When hexagonal ordered Mo0.5W0.5SeTe [P-6m2] is calculated with rVV10, the theoretical density is 8.039 g/cc, the mean NN distance is 2.671 angstrom, the cell parameter a is 3.468 angstrom, the c lattice constant is 13.74 angstrom and the mean bond length between the Mo site and its 6 nearest neighbours is 2.743 angstrom.
We ran DFT (PBEsol) on rhombohedral Ba2CdTeO6 [R-3] (+3.6% biaxial strain in the (0001) plane, other dimensions held) and found that its lowest zone-center optical phonon frequency (negative if imaginary) is 69.35 cm-1.
When rhombohedral BaCaBiTaO6 [R3] is calculated with DFT (PBEsol), the computed minimum direct energy gap is 2.868 eV.
When orthorhombic TaZr2TiN4 [Pmm2] is calculated with SevenNet-l3i5 (machine-learned potential) (remark: without LO-TO splitting), the highest-frequency Γ mode without LO–TO splitting is 754 cm-1.